Computed values

K₂LaYO₄ [#10] | optB88-vdW | harmonic mean of the directional hole effective masses: 1.191 m_e
LaTlS₂ [#166] | LDA | heat of formation: -1.55 eV per atom
Cs3NaAu2Sb2 [Pm] | r²SCAN | calculated band gap: 1.11 eV
Ba₂ZrPbO₆ [#123] | GGA-PBEsol | heat of formation: -2.61 eV per atom